Calculated properties

| Formula | Space group | System | Functional | Defect formation enthalpy with the Fermi energy at midgap [eV] |
|---|---|---|---|---|
| indium monotelluride | R-3m | Te vacancy, in the growth that favours it most | r2SCAN+rVV10 with HSE06 band edges | 1.48 |